Pb<sub>2</sub>S<sub>3</sub>Se<sub>3</sub>Sn<sub>4</sub>(10-10) (P-3m1) (10.8-Å-thick slab) was studied in r2SCAN+rVV10, where its VBM depth below vacuum equals 4.71 eV.